Task: estimate the transition-state theory on HSE06-D3(BJ)//r²SCAN+rVV10 result for the reaction O-H* + Hf(NO3)4 → O-Hf(NO3)3* + HNO3 on model SiOCH: methylated a-SiO2, 2.8 Si-CH3 nm⁻², 1.4 OH nm⁻² (1.45 nm² periodic slab, gas held at 10 Pa) (remark: r2SCAN+rVV10 missed its lab check on sticking probabilities; one patch of a glass that a learned potential made; the saddle covers only an earlier part of the step; the slab may have a lower form).
Answer: Arrhenius activation energy for reaction from the adsorbed state (250 °C) 0.35 eV, decadic logarithm of the rate coefficient in s⁻¹ for reaction out of the adsorbed state at 250 °C 9.2 and log10 of the probability of reaction per gas-surface collision at 250 °C -1.9

Q: What does HISS give for interstitial H in the Si3N4/Si(001) interface region (Δz = 8.5 Å into Si from interface 1, 2 Si bonded in the +1 state, 1 Si in the -1 state) (remark: one site in one model; the same calculation in HSE06 missed its lab check)?
A: The spacing of the (q/q−1) and (q+1/q) charge transition levels, U_eff = ε(q/q−1) − ε(q+1/q), at q = 0 is -0.15 eV.